First-principles data

Crystal  Symmetry  Theory  Remark  Result
Ag1 Ba1 In1 Zn1  R3m, No. 160  optB88-vdW  without LO-TO splitting  top optical phonon 168 cm⁻¹
Os2 Si2 Y1  I4/mmm, No. 139  DFT-LDA  -  calculated band gap 0.00 eV